First-principles data

At the PBEsol level, orthorhombic CoCuSi2 (Pmn21) shows a density of states within about 0.2 eV of the Fermi level of 0.335 states/eV per atom. At the PBEsol level, the (111) surface of Fe (Fm-3m) (9.8 Å film) (remark: doubtful) shows a density of states within about 0.2 eV of the Fermi level of 1.783 states/eV per atom. At the PW91 level, a (010)-oriented film of ordered Ta0.5Nb0.5 (parent-cubic {110} orientation, with a thickness of about 14 Å) shows a density of states within about 0.2 eV of the Fermi level of 1.294 states/eV per atom. According to LDA, the (101) surface of tetragonal CsMn2P2 (I4/mmm) (film 11.1 angstroms in thickness) has a density of states within about 0.2 eV of the Fermi level of 0.692 states/eV per atom, a spin polarisation near the Fermi level of -43.94 % and a largest spin moment on one atom of 2.816 μB.